r2SCAN with independent particles and HSE06's gap, where absorption reaches 1 per μm predicts that CaMnO3 (space group Pnma) has an E(α = 1 μm⁻¹) of 2.64 eV.

r2SCAN+U with independent particles and HSE06's gap, where absorption reaches 1 per μm gives Co2Mn3O8 (space group Pmn21) (gap: HSE06, wavelength: 589, thickness: 500) (remark: by direct transitions alone, 0.08 eV above the indirect gap) an E(α = 1 μm⁻¹) of 2.44 eV.

r2SCAN with independent particles and HSE06's gap, where absorption reaches 1 per μm predicts that AlTa2O6 (space group P42/mnm) (gap: HSE06, wavelength: 589, thickness: 500) (remark: by direct transitions alone, 0.07 eV above the indirect gap) has an E(α = 1 μm⁻¹) of 1.54 eV.

r2SCAN with independent particles and HSE06's gap, where absorption reaches 1 per μm predicts that YAlGeO5 (space group Pbam) has an E(α = 1 μm⁻¹) of 5.99 eV.

r2SCAN+rVV10 with independent particles and G0W0's gap, where absorption reaches 1 per μm predicts that MgHg2Cd2Te5 (space group I-4m2) has an E(α = 1 μm⁻¹) of 1.22 eV.

r2SCAN with independent particles and r2SCAN's gap, where absorption reaches 1 per μm gives MnZrO3 (space group R3c) (gap: own, wavelength: 370, thickness: 500) (remark: by direct transitions alone, 0.04 eV above the indirect gap) an E(α = 1 μm⁻¹) of 2.91 eV.

r2SCAN with independent particles and HSE06's gap, where absorption reaches 1 per μm gives Ba2HfTiO6 (space group P4/mmm) (gap: HSE06, wavelength: 193, thickness: 500) (remark: by direct transitions alone, 0.16 eV above the indirect gap) an E(α = 1 μm⁻¹) of 4.02 eV.

r2SCAN+U with independent particles and HSE06's gap, where absorption reaches 1 per μm predicts that spinel MnFe2O4 (space group Fd-3m) (gap: HSE06, wavelength: 589, thickness: 30) (remark: 0.57 eV above the gap) has an E(α = 1 μm⁻¹) of 2.20 eV.

r2SCAN+rVV10 with independent particles and HSE06's gap, where absorption reaches 1 per μm gives LiGeSbSe3 (space group P3m1) (gap: HSE06, wavelength: 1550, thickness: 500) an E(α = 1 μm⁻¹) of 1.17 eV.

r2SCAN with independent particles and HSE06's gap, where absorption reaches 1 per μm predicts that SrYScTe4 (space group P2/m) (remark: 0.91 eV above the gap) has an E(α = 1 μm⁻¹) of 1.99 eV.

r2SCAN+rVV10 with independent particles and HSE06's gap, where absorption reaches 1 per μm gives K2AgIrBr6 (space group P-3m1) (remark: by direct transitions alone, 0.44 eV above the indirect gap) an E(α = 1 μm⁻¹) of 3.19 eV.

r2SCAN with independent particles and HSE06's gap, where absorption reaches 1 per μm predicts that Mg2CdTe3 (space group Cc) (gap: HSE06, wavelength: 589, thickness: 30) has an E(α = 1 μm⁻¹) of 2.74 eV.

r2SCAN with independent particles and HSE06's gap, where absorption reaches 1 per μm predicts that CuInSeS (space group I212121) (gap: HSE06, wavelength: 1310, thickness: 500) has an E(α = 1 μm⁻¹) of 1.10 eV.

r2SCAN with independent particles and HSE06's gap, where absorption reaches 1 per μm predicts that CuNpTe2 (space group P21/c) has an E(α = 1 μm⁻¹) of 1.02 eV.

r2SCAN with independent particles and HSE06's gap, where absorption reaches 1 per μm predicts that BiAsO4 (space group P21/c) (remark: by direct transitions alone, 0.17 eV above the indirect gap) has an E(α = 1 μm⁻¹) of 4.98 eV.

r2SCAN with independent particles and HSE06's gap, where absorption reaches 1 per μm predicts that Ba2CuScO4 (space group P4/mmm) (gap: HSE06, wavelength: 589, thickness: 500) (remark: by direct transitions alone, 0.13 eV above the indirect gap) has an E(α = 1 μm⁻¹) of 3.58 eV.

r2SCAN with independent particles and HSE06's gap, where absorption reaches 1 per μm predicts that Ba3SiO5 (space group I4/mcm) (remark: 0.54 eV above the gap) has an E(α = 1 μm⁻¹) of 5.56 eV.

r2SCAN with independent particles and HSE06's gap, where absorption reaches 1 per μm predicts that Ba2YInTe5 (space group Cmc21) (gap: HSE06, wavelength: 750, thickness: 500) has an E(α = 1 μm⁻¹) of 1.55 eV.

r2SCAN+rVV10 with independent particles and HSE06's gap, where absorption reaches 1 per μm gives Ca3Al2O6 (space group R-3m) (remark: by direct transitions alone, 0.58 eV above the indirect gap) an E(α = 1 μm⁻¹) of 5.29 eV.

r2SCAN with independent particles and HSE06's gap, where absorption reaches 1 per μm predicts that Na5AsS4Br2 (space group Amm2) (remark: 0.56 eV above the gap) has an E(α = 1 μm⁻¹) of 3.79 eV.

r2SCAN with independent particles and HSE06's gap, where absorption reaches 1 per μm gives MgZn4S5 (space group P3m1) an E(α = 1 μm⁻¹) of 3.52 eV.

r2SCAN with independent particles and G0W0's gap, where absorption reaches 1 per μm gives MgCd4Se5 (space group I-4) an E(α = 1 μm⁻¹) of 2.27 eV.

r2SCAN with independent particles and HSE06's gap, where absorption reaches 1 per μm gives hexagonal YGaO3 (space group P63cm) (remark: by direct transitions alone, 0.24 eV above the indirect gap) an E(α = 1 μm⁻¹) of 4.98 eV.

r2SCAN with independent particles and r2SCANh's gap, where absorption reaches 1 per μm gives Tb4O4S3 (space group Amm2) (gap: own, wavelength: 589, thickness: 500) (remark: 0.62 eV above the gap) an E(α = 1 μm⁻¹) of 3.72 eV.

r2SCAN+U with independent particles and r2SCAN+U's gap, where absorption reaches 1 per μm predicts that Pb2V3O9 (space group Cc) (gap: own, wavelength: 589, thickness: 100) (remark: 0.78 eV above the gap) has an E(α = 1 μm⁻¹) of 2.30 eV.

r2SCAN with independent particles and G0W0's gap, where absorption reaches 1 per μm gives Li3YS3 (space group R-3) (gap: G0W0, wavelength: 193, thickness: 500) (remark: by direct transitions alone, 0.34 eV above the indirect gap) an E(α = 1 μm⁻¹) of 5.19 eV.

r2SCAN+rVV10 with independent particles and HSE06's gap, where absorption reaches 1 per μm predicts that CsAlS2 (space group C2/c) (remark: 0.42 eV above the gap) has an E(α = 1 μm⁻¹) of 4.67 eV.

r2SCAN with independent particles and r2SCANh's gap, where absorption reaches 1 per μm gives Sc2(SeO3)2(SeO4) (space group P21/c) (gap: own, wavelength: 266, thickness: 500) (remark: by direct transitions alone, 0.09 eV above the indirect gap) an E(α = 1 μm⁻¹) of 5.57 eV.

r2SCAN+rVV10 with independent particles and G0W0's gap, where absorption reaches 1 per μm predicts that Ga2GeTe (space group I-42d) (gap: G0W0, wavelength: 248, thickness: 500) has an E(α = 1 μm⁻¹) of 1.28 eV.

r2SCAN with independent particles and HSE06's gap, where absorption reaches 1 per μm predicts that BaGa2Sb2O7 (space group R32) (gap: HSE06, wavelength: 589, thickness: 500) (remark: by direct transitions alone, 0.26 eV above the indirect gap) has an E(α = 1 μm⁻¹) of 4.68 eV.

r2SCAN with independent particles and HSE06's gap, where absorption reaches 1 per μm gives chalcopyrite CdSiP2 (remark: 0.71 eV above the gap) an E(α = 1 μm⁻¹) of 2.69 eV.

r2SCAN with independent particles and HSE06's gap, where absorption reaches 1 per μm gives K2CuNbSe4 (space group Fddd) (gap: HSE06, wavelength: 589, thickness: 500) (remark: by direct transitions alone, 0.26 eV above the indirect gap) an E(α = 1 μm⁻¹) of 2.83 eV.